Formula; Symmetry; Functional; Elastic constant C33 [GPa]; Elastic constant C44 [GPa]; ν (Hill average); Polycrystalline longitudinal sound velocity [km s⁻¹]; Aggregate shear-wave velocity VS [km s⁻¹]; θD from the mean sound velocity [K]
tetragonal Pt5InPb; P4/mmm; PBE; 203.2; 52.66; 0.353; 3.621; 1.725; 218.1